Formula; Space group; System; Functional; Remark; Highest optical phonon frequency at Γ [cm⁻¹]
ScZn5; No. 216; on the lattice of ScCu5; DFT (r2SCAN); without LO-TO splitting; 389
Ruddlesden-Popper Ba2ZrO4; -; -4.5% biaxial strain in the (001) plane, other dimensions held; hybrid DFT (HSE06); without LO-TO splitting; 679
RhZn; No. 221; on the lattice of RhAl; DFT (LDA); without LO-TO splitting; 239
In2GaSbAs2; No. 44; -; DFT (r2SCAN); without LO-TO splitting; 245
TaPt; No. 129; -; DFT (r2SCAN); without LO-TO splitting; 183
Mn2As; P4/nmm; +1% uniaxial strain along [100]; PET-OMat-S (machine-learned potential); without LO-TO splitting; 307
MnSi2; P6222; -; MACE-MPA-0 (machine-learned potential); without LO-TO splitting; 486
ordered Cd0.25Zn0.75O; No. 115; -; DFT (r2SCAN); without LO-TO splitting; 539